At the DFT-PBEsol level, ThRh₂Si₂ [I4/mmm] (under biaxial strain of +2.4% in the (100) plane, other dimensions fixed) shows a lowest zone-center optical phonon frequency (negative if imaginary) of 104.9 cm^-1.